First-principles data

At the HSE06 + spin-orbit coupling level, tetragonal RuAl$_{2}$ [I4/mmm] shows a n$_{i}$ at 300 K of 4.4e+15 cm⁻³, a n$_{i}$ at 600 K of 1.2e+18 cm⁻³ and a n$_{i}$ at 900 K of 1.1e+19 cm⁻³.

At the r²SCAN + spin-orbit coupling level, tetragonal Ba$_{4}$Bi$_{2}$O [I4/mmm] (remark: The undoped crystal's own electrons and holes change the coefficient by 10 μV/K or more up to 10¹⁸ per cm³ at 600 K and up to 10¹⁹ at 900 K, and the second set's often at heavier doping and lower temperature too. Those values hang on the gap, and on giving electrons and holes the same relaxation time. r2SCAN usually makes a gap too narrow. HSE06 gives these bands a gap of 0.48 eV) shows a n$_{i}$ at 300 K of 3.5e+15 cm⁻³, a n$_{i}$ at 600 K of 3.9e+17 cm⁻³ and a n$_{i}$ at 900 K of 2.9e+18 cm⁻³.

According to HSE06 + spin-orbit coupling, orthorhombic SrRh$_{2}$Ga$_{2}$ [Fddd] has a n$_{i}$ at 300 K of 3.2e+18 cm⁻³, a n$_{i}$ at 600 K of 2.4e+19 cm⁻³ and a n$_{i}$ at 900 K of 9.3e+19 cm⁻³.

According to HSE06 + spin-orbit coupling, Ba2Sr2P2O [I4/mmm] has a n$_{i}$ at 600 K of 2.3e+14 cm⁻³ and a n$_{i}$ at 900 K of 2.7e+16 cm⁻³.

According to r²SCAN + spin-orbit coupling, monoclinic HgPdP$_{2}$O$_{7}$ [C2/c] (remark: The undoped crystal's own electrons and holes change the coefficient by 10 μV/K or more up to 10¹⁸ per cm³ at 900 K, and the second set's often at heavier doping and lower temperature too. Those values hang on the gap, and on giving electrons and holes the same relaxation time. r2SCAN usually makes a gap too narrow. HSE06 gives these bands a gap of 3.38 eV; The holes are so heavy that they may hop rather than move in bands, which the calculation assumes) has a n$_{i}$ at 900 K of 3.7e+16 cm⁻³.

At the HSE06 + spin-orbit coupling level, BaAg2GeS4 [I-42m] shows a n$_{i}$ at 900 K of 7.1e+14 cm⁻³.

At the HSE06 + spin-orbit coupling level, rhombohedral ZnInAsSe [R3m] shows a n$_{i}$ at 600 K of 1.1e+15 cm⁻³ and a n$_{i}$ at 900 K of 4.5e+16 cm⁻³.

According to HSE06 + spin-orbit coupling, orthorhombic NiSiTe [Pca2$_{1}$] has a n$_{i}$ at 300 K of 2.5e+20 cm⁻³, a n$_{i}$ at 600 K of 2.9e+20 cm⁻³ and a n$_{i}$ at 900 K of 3.6e+20 cm⁻³.